Task: estimate the r2SCAN+rVV10 result for C10H12CdN10O12 [P-1].
Answer: Cd 4d orbital occupancy per atom 10, barycentre of the filled part of the Cd 4d band referenced to the valence band edge E_v -6.39 eV, C 2p orbital occupancy per atom 2.2, barycentre of the filled part of the C 2p band referenced to the valence band edge E_v -5.64 eV, O 2p orbital occupancy per atom 4.7 and barycentre of the filled part of the O 2p band referenced to the valence band edge E_v -3.39 eV

Task: estimate the r2SCAN result for Sr4AgF10 [R-3m].
Answer: Ag 4d orbital occupancy per atom 9.3, barycentre of the filled part of the Ag 4d band referenced to the valence band edge E_v -2.45 eV, F 2p orbital occupancy per atom 5.8 and barycentre of the filled part of the F 2p band referenced to the valence band edge E_v -3.16 eV

Task: estimate the r2SCAN+rVV10 result for Cs4Sb2O5 [Cm].
Answer: Cs 5p orbital occupancy per atom 5.9, barycentre of the filled part of the Cs 5p band referenced to the valence band edge E_v -7.64 eV, Sb 5s orbital occupancy per atom 1.3, barycentre of the filled part of the Sb 5s band referenced to the valence band edge E_v -6.27 eV, Sb 5p orbital occupancy per atom 1.8 and barycentre of the filled part of the Sb 5p band referenced to the valence band edge E_v -2.83 eV

Task: estimate the r2SCAN result for MgHfRuPt [F-43m].
Answer: Hf 5d orbital occupancy per atom 3.0, centre of gravity of the occupied Hf 5d states with respect to the Fermi energy -3.21 eV, Ru 4d orbital occupancy per atom 7.7, centre of gravity of the occupied Ru 4d states with respect to the Fermi energy -2.22 eV, Pt 5d orbital occupancy per atom 9.0 and centre of gravity of the occupied Pt 5d states with respect to the Fermi energy -4.37 eV